r2SCAN on PBEsol geometries run on amorphous solid Cu80O20, generated by melt quenching (remark: a learned potential made the glass) finished: Fermi-level density of states = 0.26 states/(eV atom)
HSE06 run on In vacancy with 2 added H atoms near the amorphous Al2O3/amorphous In3GaZn2O8 interface, a-In3GaZn2O8 side of interface 1, d = 2.3 Å (remark: one site in one model; the glass itself may hold the carrier; this method missed its lab check) finished: (+2/+1) charge transition level above the VBM of amorphous In3GaZn2O8 = 0.86 eV, (+1/-1) charge transition level above the VBM of amorphous In3GaZn2O8 = 1.67 eV
HSE06 ΔSCF run on a-HfO2/a-InGaZn4O7 stack, mean line of the regular O atoms inside the amorphous InGaZn4O7 in a stack (remark: one small model of the interface) finished: O 1s core-electron binding energy (CEBE) relative to Ev of amorphous InGaZn4O7, after one-point calibration to experiment = 527.89 eV
r2SCAN on r2SCAN+rVV10 geometries run on pristine ruthenium (0001) substrate, F atom (bonded to Si, and to Ru of the surface) of intact adsorbed SiMe3F, adsorption density 0.99 nm⁻² (remark: at best metastable, as a reacted form is lower) finished: Q_Bader of F (ground state) = -0.87 e, atoms-in-molecules (AIM) charge on F with the core vacancy present and its charge counted = -0.11 e, Bader electron gain ΔN of the adsorbate in response to core ionization (overestimates the transferred charge) = 0.23
PBEsol run on Σ35 (513)[11-2] symmetric tilt grain boundary in fcc Ir (remark: the same calculation in r2SCAN missed its lab check) finished: σGB (grain boundary energy) = 1.777 J/m²
rev-vdW-DF2 run on SiBr3N(CH3)2 adsorbed on Si-terminated hexagonal MoSi2(10-11) (remark: this method missed its lab check on binding energies) finished: adsorption Gibbs free energy ΔG_ads(T, p) at T = 200 °C and p = 10 Pa, harmonic approximation = 0.69 eV, adsorption Gibbs free energy ΔG_ads(T, p) at T = 300 °C and p = 10 Pa, harmonic approximation = 0.97 eV, adsorption Gibbs free energy ΔG_ads(T, p) at T = 400 °C and p = 10 Pa, harmonic approximation = 1.25 eV
LDA run on rutile TiO2, (100) film clamped to the lattice of SnO2, space group Pnn2, the ideal rutile cell's axes, single domain at 0 K and fixed strain (remark: the same calculation in r2SCAN+rVV10 missed its lab check; the cell is polar, so this may be a frozen ferroelectric's response; undoped rutile TiO2 comes out much too soft) finished: large-signal out-of-plane permittivity over ±1 MV/cm = 47.1, induced out-of-plane polarisation at a field of 1 MV/cm = 4.08 μC cm⁻², stored energy density U (E = 1 MV/cm, out of plane) = 2.03 J/cm³
harmonic transition-state theory on r2SCAN+rVV10//rev-vdW-DF2 run on the reaction CHCHC* → CHCC* + H* on Sc/Si-terminated ScSi(010) (axes c < a < b) (remark: the same calculation in rev-vdW-DF2 missed its lab check on barriers) finished: log10 of the forward rate coefficient in s⁻¹ at 200 °C = -3.4, log10 of the forward rate coefficient in s⁻¹ at 300 °C = -0.5, log10 of the forward rate coefficient in s⁻¹ at 400 °C = 1.6
r2SCAN+rVV10 run on amorphous MoO3 with 4.1 OH per nm² (a model of molybdenum's native oxide), carrying the product of O-H* + MoO2Cl2 → O-MoO2Cl* + HCl, H2 adsorbed, supercell area of 1.46 nm² (remark: one patch of a glass that a learned potential made; the precursor's own reaction is doubtful) finished: shift in the slab cell's dipole moment caused by adsorption (positive end towards vacuum counted as positive) = -0.12 e Å, zero-point energy correction to the adsorption energy = 0.03 eV, entropy of adsorption in the harmonic approximation at 250 °C and 1 bar = -50 J/(mol K)
PBEsol (partly with r2SCAN force constants) + T-matrix and Boltzmann transport run on diamond-cubic Ge, antimony on a lattice site, net charge +1 per defect, number density 1 x 10^20/cm^3, scattering by free charge carriers excluded (remark: the same calculation in r2SCAN missed its lab check on dopants that give free carriers; the host's gap nearly or wholly closes in this functional) finished: relative lowering of the 300 K lattice thermal conductivity = 17 %, increase in inverse thermal conductivity at room temperature = 4.0 m K/kW
r2SCAN run on AlHf3N (space group Cmcm, No. 63), structure optimized with r2SCAN, axes chosen so that b > c > a finished: resistivity–mean free path product for transport along a, constant-λ approximation = 8.20 ×10⁻¹⁶ Ω m², ρλ along the b axis at constant λ = 56.5 ×10⁻¹⁶ Ω m², resistivity–mean free path product for transport along c, constant-λ approximation = 18.3 ×10⁻¹⁶ Ω m², resistivity × mean free path (constant MFP, based on direction-averaged conductivity) = 15.4 ×10⁻¹⁶ Ω m²
PBEsol ΔSCF on r2SCAN+rVV10 geometries run on pristine molybdenum (110) substrate, surface Mo atom (bonded to 10 Mo, and to Sn of the adsorbate; level with the adsorbate-free surface's top heavy atom) beside reacted Sn(NMe2)4 (split into C4H12N2Sn (on Mo) and 2 × C2H6N (on Mo)), adsorption density 0.89 nm⁻² (remark: its lab check passed, but had no case like this; other products may be lower) finished: Mo 3d5/2 core-level binding energy (CLBE, Fermi-level reference, aligned to one measured peak) = 227.61 eV, Mo 3d5/2 BE shift from the substrate signal = -0.29 eV
HSE06 on r2SCAN geometries run on amorphous InGaZnO4 of low density (5.24 g/cm³), Zn atom (bonded to 3 O and 1 H; to 4 O without the defect; 1.78 Å from the defect) at interstitial H (charge -1; as H on metal; nearest metals Zn at 1.7 Å, Zn at 1.8 Å, Zn at 3.5 Å, Ga at 3.6 Å and In at 3.7 Å) (remark: such values missed their lab check; a learned potential made the glass; usually not the lowest form at this charge; includes a lasting rearrangement of the glass) finished: C_Q(⁶⁷Zn) = 27.2 MHz
r2SCAN+rVV10 run on Ti-for-P substitution in suspended monolayer black phosphorus (remark: not checked against measurements) finished: formation energy when neutral (from hcp Ti and black P) = 0.03 eV, formation energy when neutral (with P from the monolayer itself and the rest from the elements) = 0.12 eV
binary-encounter-Bethe (BEB) theory on Hartree-Fock orbitals with an ωB97M-V threshold run on gaseous ZrCl4(PH3), name: tetrachloro(phosphine)zirconium (remark: not checked against measurements; Hartree-Fock's electronic state may differ from DFT's) finished: electron-impact ionization rate constant (Maxwellian EEDF, Te = 2 eV) = 2.9e-16 m³/s, electron-impact ionization rate constant (Maxwellian EEDF, Te = 3 eV) = 3.1e-15 m³/s, electron-impact ionization rate constant (Maxwellian EEDF, Te = 5 eV) = 2.4e-14 m³/s, electron-impact ionization rate constant (Maxwellian EEDF, Te = 10 eV) = 1.3e-13 m³/s
ωB97M-V//r2SCAN+rVV10 run on (100) surface of δ-ZnCl2, ligand transfer Cl* + H(Me2amd) → Me2amd* + HCl (Me2amd = N,N'-dimethylacetamidinate), which hands Me2amd to a top Zn atom (originally bonded to 4 Cl), cell area 1.82 nm² (remark: not checked against measurements) finished: adsorption energy E_ads prior to reaction, with negative values for exothermic adsorption = -1.17 eV, net reaction energy including product desorption, relative to the separated reactants, for the lowest-energy surface form found = 0.25 eV
PBEsol (partly with r2SCAN force constants) + T-matrix and Boltzmann transport run on diamond (C), platinum on a lattice site, net charge +2 per defect, number density 1 x 10^20/cm^3, scattering by free charge carriers excluded (remark: the same calculation in r2SCAN missed its lab check on dopants that give free carriers; from a small supercell, whose images affect the defect strongly) finished: lattice thermal conductivity (LTC) at T = 200 K = 517 W/m-K, lattice thermal conductivity (LTC) at T = 400 K = 466 W/m-K, lattice thermal conductivity (LTC) at T = 600 K = 416 W/m-K
r2SCAN run on 3C-SiC, vacancy-assisted diffusion of substitutional nitrogen on carbon sites, path: the lowest for long-range travel, charge +1 (remark: not checked against measurements) finished: E_mig = 4.04 eV
ωB97X-D3(BJ) run on gaseous SiMe2(iBu)⁺, singlet, cation of: isobutyldimethylsilicon finished: minimum center–ligand bond length r(Si–C) = 1.828 Å, longest Si(center)–C(ligand) distance = 1.836 Å, C-Si-C bond angle (min.) = 119 degrees, largest carbon–silicon–carbon bond angle = 122 degrees
r2SCAN with HSE06 band edges run on monoclinic HfO2 (space group P21/c), Co on Hf's site (remark: this method missed its lab check) finished: most positive thermodynamically stable charge state = 1 e, lowest value of q among the stable charge states = -3 e
B2GP-PLYP-D3(BJ)//ωB97X-D3(BJ) run on electron-impact fragmentation of MoF4(NH2) gas into the cation MoF3(NH2)⁺ and the atomic anion F⁻ (remark: not checked against measurements) finished: thermodynamic threshold (T = 0 K) = 9.38 eV
r2SCAN-D4//ωB97X-D3(BJ) run on bimolecular gas-phase exchange ReCl5 + Si2H6 → ReHCl4 + SiH3SiH2Cl (remark: not checked against measurements; strong spin-orbit coupling is left out) finished: ΔrH(298 K) = -15.9 kJ mol⁻¹
a collision-limit estimate on CCSD(T)//PBE0-D3(BJ) run on gas-phase reaction ZnMe2(NH2Me) → ZnMe2 + MeNH2 (remark: not checked against measurements) finished: log10 of the upper-bound first-order rate constant (s⁻¹) in the high-pressure limit at 200 °C = 12.7
r2SCAN+rVV10//rev-vdW-DF2 run on reaction of adsorbed MoO(NH3) to form adsorbed Mo(NH2)(OH) at the molybdenum/nitrogen-terminated (001) face of beta-phase Mo2N (remark: this method puts whole depositions too far uphill; the program warned about an electronic state) finished: reaction energy at infinite separation of the adsorbed species = -0.53 eV